First-principles data

At the LAK on r2SCAN geometries level, an O atom (bonded to 2 In and 1 Ga; 2.92 Å from the defect) at an O vacancy holding two H (charge 0; as two H on metals; the missing O was bonded to 3 Ga; nearest metals Ga at 1.9 Å, Ga at 2.3 Å, Ga at 2.7 Å, Ga at 3.0 Å and Ga at 3.3 Å) in a-InGaO (In:Ga = 1:2) (remark: such values missed their lab check; a learned potential made the glass; includes a lasting rearrangement of the glass) shows a ¹⁷O quadrupole coupling constant (C_Q) of 4.47 MHz.

At the HSE06 on r2SCAN geometries level, MgZnO2 (Pmc21) with Al on 12.5% of the Mg sites (2.6×10²¹ cm⁻³) (ordered alloy, periodic array of neutral dopants, at the undoped r2SCAN lattice, no spin-orbit coupling) (remark: not checked against measurements) shows a change in VBM energy due to doping, with the host atom cores as reference of -0.115 eV, a retained spectral weight at the valence band maximum (VBM) of 93 %, a projection of the VBM state onto Al of 0.3 %, an energy shift of the bottom of the conduction band on doping, with the cores of the host atoms lined up of -0.431 eV, an unfolded weight at the conduction band edge Ec of 98 % and a fraction of the conduction band edge state on aluminum of 2.3 %.

According to harmonic transition-state theory on rev-vdW-DF2, the reaction SiH4* + I* → SiH3* + HI* on Si-terminated Mo3Si(110) precovered with 5.9 I per nm² (1.35 nm² cell) (remark: this method missed its lab check on clean surfaces' barriers) has a log10 of the forward rate constant in site⁻¹ s⁻¹ at 200 °C and unit coverages of 0.0, a log10 of the forward rate constant in site⁻¹ s⁻¹ at 300 °C and unit coverages of 1.7 and a log10 of the forward rate constant in site⁻¹ s⁻¹ at 400 °C and unit coverages of 3.0.

At the TASK level, C_O-H complex near the a-HfO2/a-InGaZn4O7 interface (0.2 Å into the a-HfO2 from interface 1) (remark: one site in one model; the glass itself may hold the carrier; the passivant doesn't stay bonded at the defect; includes a wider rearrangement of the stack; an unsure charge correction; the same calculation in HSE06 missed its lab check) shows an Et − Ev (+7/+5), a-InGaZn4O7 of 1.28 eV.

According to PBEsol ΔSCF on r2SCAN+rVV10 geometries, a C atom (bonded to O and Ni) of intact adsorbed Ni(CO)4 on pristine NiSi(010) in the Pnma setting with b as the smallest lattice parameter (0.89 nm⁻² coverage) (remark: not checked against measurements; the thin slab distorts; the surface is metastable, as it has a lower form; partly dissociated, with a bond stretched by over 18%; at best metastable, as a reacted form is lower) has a C 1s BE shift (adsorbate-free surface WF added, ref. C bound to O and Ni in Ni(CO)4 gas) of -2.88 eV.

According to r2SCAN+rVV10 on rescaled rev-vdW-DF2 geometries, subsurface interstitial H under the ferromagnetic Co(0001) surface (the most weakly bound atom of an adsorbed layer of 10.5 H atoms/nm² (5 per cell), with the others left on the surface, most stable site up to 2.15 Å deep) (remark: the same calculation in rev-vdW-DF2 missed its lab check on pure metals) has a relative energy vs. surface H of 0.66 eV.

At the RPBE//rev-vdW-DF2 level, the HfSi(210) surface reaction SiClF* → SiCl* + F* (Si-terminated slab, cell edges b < c < a) (remark: not checked against measurements) shows a ΔEr (each adsorbed species calculated separately) of -0.21 eV.

According to TASK, interstitial H in the near-interface region of the HfO2/In-terminated InAs(001) system (7.1 Å into the InAs from interface 2, the lower cation-terminated (001) face of InAs against HfO2, bonded to 1 As at charge +1, bonded to 1 In at charge -1) (remark: one site in one model; a metastable level in HSE06; its depth differs with its charge; the same calculation in HSE06 missed its lab check) has a Fermi level position above the InAs VBM where the stable charge state changes between 0 and -1 of 0.21 eV.

According to r²SCAN, a Zn atom (bonded to 6 O at 2.08 to 2.41 Å) in a-InZnO (In:Zn = 1:3) (no defects, quench #5) (remark: such values missed their lab check; a learned potential made the glass) has a zinc-67 quadrupolar coupling C_Q of 12.8 MHz and an electric field gradient asymmetry parameter of 0.32.

At the r²SCAN level, a Zn atom (bonded to 4 O; 3.99 Å from the defect) at an O vacancy with one H 2.6 Å away (charge -1; as H on metal; the missing O was bonded to 2 In and 1 Zn; the metals nearest to the vacant site are Zn at 1.7 Å, In at 1.7 Å, In at 1.9 Å, In at 3.2 Å and Zn at 3.7 Å) in a-InZnO (In:Zn = 1:2) (remark: not checked against measurements; a learned potential made the glass; metals trap two of the electrons, and in HSE06 such forms are almost never as stable as charge +1; without the cell's charged background, about 0.2 eV higher per unit of positive charge; with the core hole its sign may differ) shows an initial-state Zn 1s binding energy relative to the average for zinc in the defect-free film of 0.10 eV and an initial-state Zn 1s core-level binding energy shift relative to the same atom in the defect-free structure of 0.01 eV.

According to rev-vdW-DF2, the reaction Al(CH3)* + H* → Al* + CH4* on Pt(111) (remark: this method puts whole depositions too far uphill) has a ΔEr (each adsorbed species calculated separately) of 0.68 eV.

According to r²SCAN, an In atom (bonded to 6 O; to 7 O without the defect; 2.60 Å from the defect) at interstitial H (charge -1; as a hydroxyl; nearest metals In at 2.5 Å, In at 2.5 Å, In at 2.6 Å, In at 2.8 Å and In at 3.2 Å) in a-InGaO (In:Ga = 3:1) (remark: not checked against measurements; a learned potential made the glass; metals trap two of the electrons, and in HSE06 such forms are almost never as stable as charge +1; includes a lasting rearrangement of the glass; without the cell's charged background, about 0.2 eV higher per unit of positive charge; with the core hole its sign may differ) has an initial-state In 1s binding energy relative to the average for indium in the defect-free film of -0.66 eV and an initial-state In 1s core-level binding energy shift relative to the same atom in the defect-free structure of -0.84 eV.

According to PBEsol ΔSCF on r2SCAN+rVV10 geometries, an N atom (bonded to 2 C and Zr, and to Si of the surface; one of 2 alike) of intact adsorbed Zr(NEtMe)4 on bare Si(100) in the p(2×2) buckled-dimer reconstruction (0.42 nm⁻² coverage) (remark: not checked against measurements; partly dissociated, with a bond stretched by over 18%) has a shift in nitrogen 1s binding energy from that of nitrogen bonded to 2 C and Zr in gaseous tetrakis(ethylmethylamino)zirconium of 1.35 eV.

According to r2SCAN+rVV10, a single Rh atom adsorbed at the B step edge (triangular microfacet) of Au(111) (remark: this method missed its lab check on metal adatoms; probably depends on the cell's size; functionals disagree on its spin; one such structure, met by chance) has an adsorption energy referenced to the free atom, for the incorporated or reconstructed state of -4.463 eV.

At the harmonic transition-state theory on optB88-vdW//rev-vdW-DF2 level, adsorbed HI splitting into H* and I* on the Al/Ni-terminated NiAl (110) facet precovered with 7.5 I per nm² (slab cell with a surface area of 0.94 nm²) (remark: the same calculation in rev-vdW-DF2 missed its lab check on clean surfaces' barriers; the barrier may be too high, as the path starts above the reactants' lowest state; the layer rearranges into a higher form than its reference, and a lower one may exist) shows a 200 °C forward rate constant, log10(k/s⁻¹) of 6.8, a 300 °C forward rate constant, log10(k/s⁻¹) of 7.8, a 400 °C forward rate constant, log10(k/s⁻¹) of 8.6 and a log10 γ (reaction probability per gas-phase collision with the surface, no blocking by the layer, 300 °C) of -4.0.

According to r2SCAN+rVV10, polar orthorhombic (Pca21) HfO2 with La on 6.25% of the cation sites and compensating vacancies on 1.56% of the O sites (ε = -3% (biaxial), (111) film, Hf30La2O63 SQS supercell, uniform P reversal along the tetragonal-mediated path) (remark: not checked against measurements; the tetragonal structure is distorted; the reversed state isn't stable) has a barrier to reach the tetragonal phase of 22.3 meV per formula unit.

At the HSE level, a Ga vacancy near the Al2O3/Ga-terminated GaAs(001) interface (GaAs side of interface 1 (upper cation-terminated (001) face, against Al2O3), 6.1 Å deep, coordinated by 4 As) (remark: one site in one model) shows a net spin magnetic moment in charge state -2 of 1 μ_B, a shortest As–As internuclear distance across the vacancy with defect charge q = -2 of 3.66 Å and a largest local magnetic moment by Hirshfeld analysis, on As, charge state -2 of 0.33 μ_B.

According to optB88-vdW on rev-vdW-DF2 geometries, an ordered monolayer of the thiol C6H6S (R-SH → RS* + H*, R = phenyl, H* on a surface anion) on pristine AlN(10-10) (molecular coverage 4.32 nm⁻², 2 per periodic cell) (remark: not checked against measurements) has an average reaction energy per adsorbate (uncoated surface and gas as reference, negative = favourable) of -3.38 eV.

At the DD-PBE0 on HSE06 geometries level, Ga_P in ZB InP (charge +3, spin 1/2, about Cs symmetry, nucleus: In with 4 P at 2.54 to 2.58 Å, 6.51 Å from the atom with the most spin, mean of 2 alike) (remark: this charge is never the stable one) shows a N↑ − N↓ in the atom's Voronoi cell of 0.008 electrons.

At the r2SCAN with a full core hole level, an O atom (of a hydroxyl; neighbours Ga at 1.89 Å (which has 4 O), Ga at 1.92 Å (4 O); H at 0.973 Å; 0.97 Å from the defect) at interstitial H (charge +1; as a hydroxyl; nearest metals Ga at 2.4 Å, Ga at 2.5 Å, Ga at 2.7 Å, Ga at 3.0 Å and Ga at 3.5 Å) in Ga2O3 in the amorphous phase (broadening of 1 eV, energy axis shifted so the ZnO peak matches experiment) (remark: such values missed their lab check; a learned potential made the glass; includes a lasting rearrangement of the glass) shows an O K-edge onset energy (σ = 0.25 Mb) of 534.66 eV, a center of gravity of the O K-edge absorption from 528 to 548 eV of 539.47 eV, a X-ray absorption peak energy Ep (O K edge, 1st of 2 peaks) of 536.5 eV and an O K-edge XAS peak position (peak 2 of 2) of 539.8 eV.

At the r2SCAN-D4//ωB97X-D3(BJ) level, the gas-phase silylation Hf(N(CH3)2)3Cp + SiH4 → Hf(N(CH3)2)2(SiH3)Cp + HN(CH3)2 (remark: not checked against measurements) shows a Δ‡H at 298 K (singlet PES, referenced to separated reactants) of 111.6 kJ mol⁻¹.

According to PBEsol on rescaled r2SCAN geometries, an extra Cl atom in amorphous Ta50C25N25 (in one cell, at the most stable site, with nearby atoms Ta 2.49, Ta 2.53, Ta 3.08 Å away, without zero-point energy) (remark: not checked against measurements; a site's energy may be too low, if the glass itself settled; a most stable site has a host atom moved to another place, and a lower one may have been missed; a learned potential made the glass) has a solution energy E_sol at the lowest-energy site (per atom, referenced to Cl2 gas) of -1.64 eV.

According to LAK on r2SCAN geometries, GaN (P63mc) with Hf on 1.39% of the Ga sites (6.1×10²⁰ cm⁻³) (periodic array of neutral dopants, at the undoped r2SCAN lattice, no spin-orbit coupling) (remark: the same calculation in HSE06 missed its lab check) has an εF − εv of 3.647 eV, an absorption-edge blueshift of 1.068 eV, an optical m* for n-type carriers of 0.377 m₀ and an intraband plasma frequency of 1.49 eV.

At the r2SCAN+rVV10 level, the reaction Sn(NH2)2* + 2 F* → Sn vacancy + SnF2(NH2)2(g) at a top Sn atom (originally bonded to 5 O and 1 F) on fluorinated rutile SnO2(110) surface with F coverage of 9.3 nm⁻² (1.29 nm² slab cell) (remark: not checked against measurements; a state may be metastable; sensitive to the slab's thickness) shows an E_des(etch product) of 4.22 eV.

At the RPBE on rescaled r2SCAN geometries level, an unsupported nanowire of diameter 0.44 nm with its axis along [0001], made of trigonal Pd2Al3 (space group P-3m1, No. 164) (5 atoms/cell, cell formula Al3Pd2, 300 K, I ∥ wire axis) (remark: not checked against measurements) shows a ballistic conductance G with a rigid -0.2 eV shift of the Fermi level of 1.92 G₀, a ballistic conductance G with a rigid -0.1 eV shift of the Fermi level of 1.25 G₀, a ballistic conductance G with a rigid +0.1 eV shift of the Fermi level of 1.92 G₀ and a ballistic conductance G with a rigid +0.2 eV shift of the Fermi level of 1.84 G₀.

At the r2SCAN + transition-state theory with a kT/h prefactor level, an O vacancy near the interface of SiO2 on Si0.75Ge0.25(001) at the in-plane lattice constant of Si (5.7 Å into the amorphous SiO2 from interface 1, total charge +1, reaction: Si-H-Si → Si-Si + H on a nearby anion) (remark: one path at one site in one model; not checked against measurements) shows a log10 of the forward rate constant (s⁻¹) from the ZPE-corrected barrier at 125 °C of -17.5 and a log10 of the forward rate constant (s⁻¹) from the ZPE-corrected barrier at 400 °C of -4.8.

At the PBEsol ΔSCF on HSE06 geometries level, an added O atom (bonded to 2 Si at 1.59 to 1.73 Å with an angle of 148°; 1.6 Å into the amorphous SiO2 from the interface) at interstitial O (charge -2; 1.6 Å into the amorphous SiO2 from the interface) in a stack of non-crystalline SiO2 layer over a non-crystalline InGaZnO4 underlayer (remark: atoms' shifts narrowly missed their lab check; one small model of the interface; includes a wider rearrangement of the stack; atoms move off their sites; includes this model's interface dipole) shows an O 1s BE shift (reference: mean peak position inside the amorphous InGaZnO4, defect absent) of -0.12 eV, an initial-state component of the O 1s binding-energy shift, referenced to the average peak position inside the pristine a-InGaZnO4 of -1.62 eV and a final-state contribution to the O 1s core-level shift relative to the mean line inside defect-free amorphous InGaZnO4 of 1.50 eV.

According to rev-vdW-DF2, the reaction Ti(CH3)2Cp2* + H* → Ti(CH3)Cp2* + CH4* on Si/Ti-terminated C54-TiSi2(131) (axes a < b < c) (remark: this method missed its lab check; only an estimate, as no saddle converged) has a ΔE‡ from the separately adsorbed reactants of 1.05 eV.

At the rev-vdW-DF2 level, subsurface nitrogen occupying an interstitial position in Mo(100) (N coverage of 1.3 atoms/nm², most favorable site 2.15 to 4.3 Å beneath the surface) (remark: this method missed its lab check on pure metals; reference state: run without spin, though it may be magnetic) shows a relative energy vs. surface N of 2.57 eV.

According to r2SCAN+rVV10, the ligand transfer O* + BF3 → O-BF2* + F*, which hands F to a top Y atom (originally bonded to 5 O) on clean (111) surface of bixbyite Y2O3 (1.94 nm² slab cell) has a ΔE_ZPE for the barrier measured from the adsorbed state of -0.01 eV, a ΔZPE‡ (separated reactants → TS) of 0.01 eV and a zero-point energy contribution to the adsorption energy prior to reaction of 0.03 eV.

According to binary-encounter-Bethe (BEB) theory on Hartree-Fock orbitals with an ωB97M-V threshold, gaseous SeCl(SH) (name: chloro(sulfanyl)selenium) (remark: this method missed its lab check) has a maximum of the total ionization cross section σ_ion(E) for electron collisions of 11.0 Å².

At the r2SCAN on HSE06 geometries level, the Mg_Zr–Cl_O pair in baddeleyite (ZrO2) (charge 0, spin 1/2, on the O site with 3 Zr at a mean 2.09 Å, about C1 symmetry, nucleus: Zr with 7 O at 2.09 to 2.21 Å and 1 Cl at 3.26 Å, 2.14 Å from the atom with the most spin) (remark: this charge is never the stable one) shows a ⁹¹Zr nuclear quadrupole coupling constant (NQCC) of -34.8 MHz and a N↑ − N↓ in the atom's Voronoi cell of -0.013 electrons.